Simulation summary

Sc2GeSe [R-3m] by r2SCAN+rVV10 => ΔEf -1.45 eV/atom